First-principles data

W-Ni compound WNi8 in I4/mmm, tetragonal | HSE06 | calculated energy band gap 0.00 eV
antiperovskite OPbSr3 | HISS+SOC (remark: doubtful: the k-points may have missed a band edge, or a crossing of bands) | calculated energy band gap 0.16 eV
SbScSnTe4 in R3m, rhombohedral | HSE06 | calculated energy band gap 0.60 eV
As3Ga5Sb2 in I-4m2, tetragonal | HSE06 | calculated energy band gap 0.86 eV [measured: GaAs0.6Sb0.4 (alloy, F-43m): band gap 0.95 eV (298 K, E0 transition; flash-evaporated films and bulk samples, optical measurement)]
GeS4Se6Sn4 in P3m1, trigonal | LDA (remark: doubtful: the gap is so narrow that the bands may be crossed or inverted) | calculated energy band gap 0.05 eV
Br4Cl2Rb2Ti in C2/m, monoclinic | HISS | calculated energy band gap 3.27 eV
HgBeC4N4S4 in I-4 | HSE06 | calculated energy band gap 3.66 eV
AlAs3In3Sb in Cm, monoclinic | r2SCAN | calculated energy band gap 0.21 eV
zincblende gallium nitride in F-43m, cubic, under 3 GPa pressure | HSE06 | calculated energy band gap 3.11 eV [measured: GaN (zincblende, F-43m) at ambient pressure: band gap 3.28 eV (0 K)]
La-Hf-Rh compound LaHfRh2 in P4/mmm, tetragonal | LDA | calculated energy band gap 0.00 eV
Mg3CdSe4 in R-3m | HSE06 | calculated energy band gap 1.91 eV
In4NAs2Bi in I-4 | HSE06 | calculated energy band gap 0.00 eV
Ir-Pd compound IrPd7 in Fm-3m, cubic | r2SCAN | calculated energy band gap 0.00 eV
Cd7Se4Te3 in R3m, rhombohedral | HSE06 | calculated energy band gap 0.00 eV
Sc-Zn compound ScZn5 in F-43m, cubic | HISS | calculated energy band gap 0.00 eV
Ba3BeN2O in P4/mmm, tetragonal | LAK | calculated energy band gap 0.86 eV